Computed values

Crystal, Case, Functional, net spin moment [μ_B/atom]
MnBi2Te4, "sheet, in-plane ε_xx = ε_yy = +1%", GGA-PBEsol, 0.71